CdGa in Pnma | PET-OMAD-S (machine-learned potential) | atomic volume 20.4 Å^3/atom
LaSi6 in P4/nbm | MACE-MPA-0 (machine-learned potential) | lowest optical phonon frequency at Γ (imaginary shown as negative) 29.43 cm-1
KAlNb2O6 in I-42m | GGA-PBEsol | atomic volume 11.6 Å^3/atom
Si2CGe in I-42d | GGA-PBEsol | directionally averaged hole effective mass (harmonic mean) 0.840 m0
Fe3Ni in Fm-3m, at a pressure of 3 GPa | GGA-PBEsol | lattice constant a 5.594 Å | D_calc 8.584 g/cm3 | average nearest-neighbor distance ⟨d_NN⟩ 2.422 Å | shortest Ni–X distance (X in the first shell) 2.422 Å | distance from nickel to the furthest atom in its first coordination sphere 2.422 Å | relative volume change -1.399 %
rock-salt AgCl, at a pressure of 1 GPa | GGA-PBE | directionally averaged hole effective mass (harmonic mean) 0.679 m0
TaSbO5 in P2/m | DFT-LDA | directionally averaged hole effective mass (harmonic mean) 1.454 m0
CaIn2Se4 in I-42m | GGA-PBE | atomic volume 32.9 Å^3/atom